Calculated properties

Within Boltzmann equation in PET-MAD (on a structure that the potential relaxed and DFT didn't), SrHgS2 in C2/m (temperature: 300) is found to have a phonon MFP at 50% of cumulative κ_L at 300 K from the Boltzmann transport equation with an MLIP of 23.8 nm.

Within Boltzmann equation in PET-MAD (on a structure that the potential relaxed and DFT didn't), BiAl2Te2 in P-3m1 (temperature: 300) is found to have a phonon MFP at 50% of cumulative κ_L at 300 K from the Boltzmann transport equation with an MLIP of 55.9 nm.

Within Boltzmann equation in PET-OMat, on a structure that the potential relaxed and DFT didn't, uranyl selenite in P21/m (temperature: 300) is found to have a phonon MFP at 50% of cumulative κ_L at 300 K from the Boltzmann transport equation with an MLIP of 9.7 nm.

Within Boltzmann equation in PET-OMAD (on a structure that the potential relaxed and DFT didn't), Sr3Be2P2F4 in I4/mmm (temperature: 300) is found to have a phonon MFP at 50% of cumulative κ_L at 300 K from the Boltzmann transport equation with an MLIP of 11.2 nm.

Zr2SnO6 in P-31m (temperature: 300) was studied in Boltzmann equation in PET-OMAD (on a structure that the potential relaxed and DFT didn't), where its phonon MFP at 50% of cumulative κ_L at 300 K from the Boltzmann transport equation with an MLIP equals 29.6 nm.

Within Boltzmann equation in PET-MAD (on a structure that the potential relaxed and DFT didn't), hexagonal lanthanum(III) oxide (temperature: 300) is found to have a phonon MFP at 50% of cumulative κ_L at 300 K from the Boltzmann transport equation with an MLIP of 6.5 nm.

NaGeP in P63mc (temperature: 300) was studied in Boltzmann equation in PET-OMAD (on a structure that the potential relaxed and DFT didn't), where its phonon MFP at 50% of cumulative κ_L at 300 K from the Boltzmann transport equation with an MLIP equals 22.8 nm.

Within Boltzmann equation in PET-MAD (on a structure that the potential relaxed and DFT didn't), scheelite-type lithium scandium tetrafluoride (temperature: 300) is found to have a phonon MFP at 50% of cumulative κ_L at 300 K from the Boltzmann transport equation with an MLIP of 10.6 nm.